crystal & symmetry & theory & result \\
\hline
monoclinic AlZnY & C2/m & DFT (r2SCAN) & Y atomic magnetic moment μ(Y) 0.11 μB \\
Mg2FeCoGe2 & Ibam & DFT (r2SCAN) & Fe atomic magnetic moment μ(Fe) 2.50 μB; Co atomic magnetic moment μ(Co) -1.49 μB; Ge atomic magnetic moment μ(Ge) -0.03 μB \\
rhombohedral NpNa$_2$RbCl$_6$ & R3 & r2SCAN+rVV10 & Np atomic magnetic moment μ(Np) 3.70 μB \\
Sr2RhPuO6 & P21/c & r2SCAN+U & Rh atomic magnetic moment μ(Rh) -0.08 μB; Pu atomic magnetic moment μ(Pu) 2.89 μB \\
Ba4NpPu3O12 & R-3 & r2SCAN+U & Np atomic magnetic moment μ(Np) -2.60 μB; Pu atomic magnetic moment μ(Pu) 3.57 μB \\
tetragonal MnMg$_2$F$_6$ & P4$_2$/mnm & r2SCAN+U & Mn atomic magnetic moment μ(Mn) 4.25 μB \\
tetragonal Sn$_6$Co$_4$Ba & I-42m & DFT (r2SCAN) & Co atomic magnetic moment μ(Co) 0.64 μB \\
orthorhombic InMgBa$_2$ & Cmcm & DFT (r2SCAN) & Ba atomic magnetic moment μ(Ba) 0.08 μB \\
rhombohedral ZnCo$_3$Zr$_2$ & R-3m & DFT (r2SCAN) & Zr atomic magnetic moment μ(Zr) -0.27 μB; Co atomic magnetic moment μ(Co) 1.66 μB \\
rhombohedral Co$_{16}$TiLa$_2$ & R3m & DFT (r2SCAN) & Ti atomic magnetic moment μ(Ti) -0.61 μB \\
orthorhombic In$_4$RhNiEu$_2$ & Amm2 & DFT (r2SCAN) & Ni atomic magnetic moment μ(Ni) -0.09 μB; Rh atomic magnetic moment μ(Rh) -0.09 μB \\
CePdPb & P-62m & DFT (r2SCAN) & Ce atomic magnetic moment μ(Ce) 1.02 μB \\